First-principles data

At the LC-ωPBE-D3(BJ)/SMD//B3LYP-D4 with no outer waters level, the aqueous conversion of [MoO2(C4H3O6)(OH)(H2O)]²⁻ (distorted octahedral, singlet, ligand bound by 1 alcohol O and 1 carboxyl O, protonated at alcohol O) to [MoO2(C4H3O6)(OH)]²⁻ (octahedral, singlet, ligand bound by 1 alcohol O, 1 alcohol OH and 1 carboxyl O, protonated at coordinated alcohol O) (balanced by liquid water; ligand, in any protonation state: L-tartrate) (remark: not checked against measurements) shows a standard Gibbs energy change (ΔG°, 25 °C) of -1.5 kJ mol⁻¹.
According to ωB97M-V/SMD//B3LYP-D4 with 12 explicit outer waters and a learned potential's vibrations, the aqueous conversion of [Cu(CHO2)(H2O)3] (tetrahedral, singlet, ligand bound by 1 carboxyl O) to [Cu(CHO2)(H2O)2] (T-shaped, singlet, ligand bound by 1 carboxyl O) (balanced by liquid water; ligand, in any protonation state: formate) (remark: not checked against measurements; unsure by about 10 kJ/mol) has a standard Gibbs energy change (ΔG°, 25 °C) of 10.0 kJ mol⁻¹.
According to PBE0-D3(BJ)/SMD//B3LYP-D4 with no outer waters, the aqueous conversion of [Ni(NH3)2(OH)(H2O)3]⁺ (octahedral, triplet) to [Ni(NH3)2(OH)(H2O)]⁺ (square planar, singlet) (balanced by liquid water) (remark: not checked against measurements) has a standard Gibbs energy change (ΔG°, 25 °C) of 46.2 kJ mol⁻¹.
At the r²SCAN-D4/SMD//B3LYP-D4 with no outer waters level, [Mg(OH)2(H2O)4](aq) (distorted Oh, singlet) → [Mg(OH)2(H2O)3](aq) (TBP, singlet) (balanced by liquid water) (remark: not checked against measurements) shows a standard Gibbs energy change (ΔG°, 25 °C) of -8.8 kJ mol⁻¹.
At the LC-ωPBE-D3(BJ)/SMD//B3LYP-D4 with no outer waters level, the aqueous conversion of [TiO(C4H6O6)(H2O)4]²⁺ (distorted octahedral, singlet, ligand bound by 1 carboxyl O, protonated at alcohol O ×2 and carboxyl O ×2) to [Ti(C4H5O6)(OH)(H2O)3]²⁺ (octahedral, singlet, ligand bound by 1 alcohol O and 1 carboxyl O, protonated at alcohol O and carboxyl O ×2) (balanced by liquid water; ligand, in any protonation state: L-tartrate) (remark: not checked against measurements) shows a standard Gibbs energy change (ΔG°, 25 °C) of -8.2 kJ mol⁻¹.
At the PBE0-D3(BJ)/SMD//B3LYP-D4 with no outer waters level, the aqueous conversion of [In(NO3)2(H2O)4]⁺ (octahedral, singlet, ligand bound by 2 O) to [In(NO3)2(H2O)3]⁺ (pentagonal bipyramidal, singlet, ligand bound by 4 O) (balanced by liquid water; ligand, in any protonation state: nitrate) (remark: not checked against measurements) shows a standard Gibbs energy change (ΔG°, 25 °C) of -4.2 kJ mol⁻¹.
According to r²SCAN-D4/SMD//B3LYP-D4 with no outer waters, the aqueous conversion of [Ge(C2H4NO2)(OH)3(H2O)] (distorted octahedral, singlet, ligand bound by 1 amine N and 1 carboxyl O) to [Ge(C2H4NO2)(OH)3] (trigonal bipyramidal, singlet, ligand bound by 1 amine N and 1 carboxyl O) (balanced by liquid water; ligand, in any protonation state: glycinate) (remark: not checked against measurements) has a standard Gibbs energy change (ΔG°, 25 °C) of -11.0 kJ mol⁻¹.
At the ωB97M-V/SMD//B3LYP-D4 with 12 explicit outer waters and a learned potential's vibrations level, the aqueous conversion of [Ce(C6H4O2)(OH)(H2O)4] (pentagonal bipyramidal, doublet, ligand bound by 2 phenolic O) to [Ce(C6H4O2)(OH)(H2O)3] (trigonal prismatic, doublet, ligand bound by 2 phenolic O) (balanced by liquid water; ligand, in any protonation state: catecholate) (remark: not checked against measurements; unsure by about 10 kJ/mol) shows a standard Gibbs energy change (ΔG°, 25 °C) of 12.0 kJ mol⁻¹.
According to PBE0-D3(BJ)/SMD//B3LYP-D4 with no outer waters, the aqueous conversion of [In(HS)(H2O)5]²⁺ (distorted octahedral, singlet) to [In(HS)(H2O)6]²⁺ (pentagonal bipyramidal, singlet) (balanced by liquid water; ligand, in any protonation state: sulfide) (remark: not checked against measurements) has a standard Gibbs energy change (ΔG°, 25 °C) of 21.4 kJ mol⁻¹.
According to r²SCAN-D4/SMD//B3LYP-D4 with no outer waters, the aqueous conversion of [Pb(NH2OH)(H2O)5]²⁺ (distorted pentagonal pyramidal, singlet, ligand bound by 1 O on N, protonated at amine N) to [Pb(NH2OH)(H2O)3]²⁺ (seesaw, singlet, ligand bound by 1 O on N, protonated at amine N) (balanced by liquid water; ligand, in any protonation state: hydroxylamine) (remark: not checked against measurements) has a standard Gibbs energy change (ΔG°, 25 °C) of -6.7 kJ mol⁻¹.
At the r²SCAN-D4/SMD//B3LYP-D4 with no outer waters level, the aqueous conversion of [WO2(H2PO4)(OH)(H2O)2] (distorted octahedral, singlet, ligand bound by 1 phosphoryl O, protonated at phosphoryl O ×2) to [WO(H2PO4)(OH)3(H2O)] (octahedral, singlet, ligand bound by 1 phosphoryl O, protonated at phosphoryl O ×2) (balanced by liquid water; ligand, in any protonation state: phosphate) (remark: not checked against measurements) shows a standard Gibbs energy change (ΔG°, 25 °C) of 1.3 kJ mol⁻¹.
At the r²SCAN-D4/SMD//B3LYP-D4 with no outer waters level, the aqueous conversion of [Bi(C3H4N2)(OH)(H2O)5]²⁺ (distorted pentagonal bipyramidal, singlet, ligand bound by 1 ring N, protonated at ring N) to [Bi(C3H4N2)(OH)(H2O)4]²⁺ (pentagonal pyramidal, singlet, ligand bound by 1 ring N, protonated at ring N) (balanced by liquid water; ligand, in any protonation state: imidazole) (remark: not checked against measurements) shows a standard Gibbs energy change (ΔG°, 25 °C) of -8.0 kJ mol⁻¹.
According to r²SCAN-D4/SMD//B3LYP-D4 with no outer waters, the aqueous conversion of [SnF(H2O)3]⁺ (distorted seesaw, singlet) to [SnF(H2O)4]⁺ (square pyramidal, singlet) (balanced by liquid water) (remark: not checked against measurements) has a standard Gibbs energy change (ΔG°, 25 °C) of 7.7 kJ mol⁻¹.
According to PBE0-D3(BJ)/SMD//B3LYP-D4 with no outer waters, the aqueous conversion of [Ti(C2O4)(OH)2(H2O)2] (distorted octahedral, singlet, ligand bound by 2 carboxyl O) to [TiO(C2O4)(H2O)4] (pentagonal bipyramidal, singlet, ligand bound by 2 carboxyl O) (balanced by liquid water; ligand, in any protonation state: oxalate) (remark: not checked against measurements) has a standard Gibbs energy change (ΔG°, 25 °C) of 34.1 kJ mol⁻¹.
According to PBE0-D3(BJ)/SMD//B3LYP-D4 with no outer waters, the aqueous conversion of [TaO(H3SiO4)(OH)3(H2O)]⁻ (distorted octahedral, singlet, ligand bound by 1 O, protonated at O ×3) to [Ta(H3SiO4)(OH)5]⁻ (octahedral, singlet, ligand bound by 1 O, protonated at O ×3) (balanced by liquid water; ligand, in any protonation state: silicate) (remark: not checked against measurements) has a standard Gibbs energy change (ΔG°, 25 °C) of -3.6 kJ mol⁻¹.
At the LC-ωPBE-D3(BJ)/SMD//B3LYP-D4 with no outer waters level, the aqueous conversion of [WO2(C2H4NO2)(C2H5NO2)(OH)] (distorted octahedral, singlet, ligand bound by 1 amine N and 2 carboxyl O, protonated at amine N) to [WO2(C2H4NO2)(C2H5NO2)(OH)(H2O)] (octahedral, singlet, ligand bound by 2 carboxyl O, protonated at amine N) (balanced by liquid water; ligand, in any protonation state: glycinate) (remark: not checked against measurements) shows a standard Gibbs energy change (ΔG°, 25 °C) of 43.0 kJ mol⁻¹.